Simulation summary

PBEsol predicts that tetragonal MoRh$_3$Al$_2$ (P4/mmm) has a density of states within about 0.2 eV of the Fermi level of 0.385 states/eV per atom, a shear modulus (Hill average) of 135.0 GPa, a Young's modulus (Hill average) of 341.0 GPa, an elastic constant C11 of 438.0 GPa, an elastic constant C12 of 115.8 GPa and an elastic constant C13 of 174.6 GPa. HSE06 gives rhombohedral OsRu$_8$As$_6$ (R$\bar{3}$) a density of states within about 0.4 eV of the Fermi level of 0.435 states/eV per atom. PET-OMat-S (machine-learned potential) gives monoclinic Ca$_2$Rh$_2$Sb (C2/c) (remark: without LO-TO splitting) a top optical phonon of 211 cm⁻¹. r2SCAN gives a neutral vacant gallium site in tetragonal ordered In$_{0.25}$Ga$_{0.25}$Al$_{0.5}$N (P$\bar{4}$2c) (32 atoms/cell) a net spin moment of the cell of 1 μB and a largest spin moment on one atom of 0.206 μB. PBEsol predicts that orthorhombic Nb$_3$MoRu (110) (Cmcm) (8.7 Å thick) has a density of states within about 0.2 eV of the Fermi level of 0.817 states/eV per atom. PBEsol predicts that monoclinic SrCuTaS$_4$ (P2$_1$/m) has a calculated smallest direct gap of 1.962 eV. r2SCAN predicts that the neutral bismuth self-interstitial in tetragonal ScZrBi (I4/mmm) (30 atoms/cell) has a density of states within about 0.4 eV of the Fermi level of 0.729 states/eV per atom. r2SCAN gives tetragonal Nb$_8$V (I4/mmm) a lattice constant a of 9.821 Å and a lattice constant c of 3.270 Å. HSE06 gives a neutral O vacancy (site 6 of 8) in HfSn3O8 (Cm) (36-atom cell, from the pure elements) a defect formation energy of 4.19 eV. HSE06+D3 predicts that a two-dimensional crystal of monoclinic MgVI$_4$ (P2/m) (number of layers: 1) has an ionization potential of 6.40 eV. AM05 gives indium on the thallium site in orthorhombic Li$_2$Tl (Cmcm) (1 in every 12 substituted) a density of states within about 0.4 eV of the Fermi level of 0.295 states/eV per atom. r2SCAN+SOC predicts that orthorhombic Ir$_4$AgRh$_2$ (Amm2) (remark: doubtful: it includes the strain energy of another functional's geometry) has an energy of formation of 0.17 eV per atom. HSE06+D3 gives a two-dimensional crystal of monoclinic SnSSe (C2/c) (N = 2 layers) an ionization potential of 6.86 eV. mBEEF predicts that the (100) surface of SrAuCuGe2 (I-4m2) (10.9 Å film) (remark: doubtful) has a density of states within about 0.2 eV of the Fermi level of 0.474 states/eV per atom. HSE06 gives a (001) surface slab of Pd$_4$Au$_3$ (≈10-Å-thick layer, film plane {110} in the underlying cubic frame, outermost Pd exchanged for Ni) a calculated band gap of 0.00 eV. BLYP gives tetragonal Co$_8$Al (101) (I4/mmm) (9.4 Å thick) a density of states within about 0.2 eV of the Fermi level of 1.094 states/eV per atom, a spin polarisation near the Fermi level of -62.53 % and a largest spin moment on one atom of 1.764 μB. PBEsol+DMFT gives the (100) surface of CuFeSb (P4/nmm) (3.8 Å film) a largest lasting moment of a d shell in the paramagnet of 2.604 μB and a largest instantaneous moment of a d shell of 2.783 μB. LDA predicts that tetragonal Al$_2$BAs$_3$ (100) (I$\bar{4}$m2) (3.8 Å thick) has an ionization potential of 5.20 eV. optB88-vdW gives orthorhombic SrCa$_2$Te$_3$ (010) (Immm) (6.4 Å thick) a calculated band gap of 2.07 eV. PBEsol gives tetragonal Sc$_2$Ti$_2$CBi$_2$ (I4/mmm) a density of states within about 0.2 eV of the Fermi level of 0.688 states/eV per atom. vdW-DF-C09 predicts that monoclinic MgNb$_3$O$_8$ (Cm) has a density of states within about 0.4 eV of the Fermi level of 0.242 states/eV per atom. TM gives a neutral vacant indium site (11-fold site) in tetragonal YbCoIn$_5$ (P4/mmm) (28-atom cell, chemical potentials of the pure elements) (remark: doubtful: it includes the strain energy of another functional's geometry) a defect formation energy of 1.81 eV. r2SCAN+SOC gives a neutral vacant tantalum site (site 2 of 3) in triclinic Ta$_3$NbC (P$\bar{1}$) (30 atoms/cell) a density of states within about 0.4 eV of the Fermi level of 0.698 states/eV per atom. HSE06 gives a neutral vacant gallium site (site 2 of 3) in trigonal ordered In$_{0.25}$Ga$_{0.75}$As (P3m1) (32 atoms/cell) a calculated widest gap near the Fermi level of 0.564 eV and a calculated gap between filled and empty levels of 0.000 eV. In the lab, In0.25Ga0.75As (alloy, F-43m) shows a band gap of 1.18 eV (film, strained on GaAs, optical measurement).